Computed values

Compound	System	Theory	Remark	¹⁷O Fermi contact term [MHz]	Smallest-magnitude ¹⁷O A-tensor principal component [MHz]	Oxygen-17 principal hyperfine parameter A of intermediate magnitude [MHz]	¹⁷O hyperfine coupling Azz (largest-magnitude principal value) [MHz]
amorphous 1:3:6 indium-gallium-zinc oxide	O atom (neighbours Ga at 1.90 Å (which has 3 O), Ga at 2.02 Å (5 O), Ga at 2.04 Å (4 O), Zn at 2.06 Å (4 O); 3.06 Å from the defect) at an O vacancy holding one H (charge 0; as H on metal; the missing O was bonded to 1 Ga and 3 Zn; nearest metals Zn at 1.8 Å, Zn at 2.0 Å, Ga at 2.2 Å, Zn at 2.5 Å and Zn at 3.2 Å)	HSE06 on r2SCAN geometries	not checked against measurements; a learned potential made the glass; this form is never the stable one in HSE06	-71.0	-61.3	-61.6	-90.2
amorphous InGaZnO4 (cooled at 3 K/ps)	O atom (neighbours Zn at 1.91 Å (which has 3 O), Zn at 2.06 Å (4 O), In at 2.11 Å (6 O), In at 2.17 Å (6 O); 3.09 Å from the defect) at an O vacancy with one H 2.8 Å away (charge 0; as H on metal; the missing O was bonded to 1 Ga and 3 Zn; the metals nearest to the vacant site are Zn at 1.9 Å, In at 2.2 Å, Zn at 2.6 Å, Zn at 2.7 Å and Zn at 3.1 Å)	r²SCAN	not checked against measurements; a learned potential made the glass; it may ionize in a larger cell; this form is never the stable one in HSE06	-49.0	-42.1	-42.3	-62.7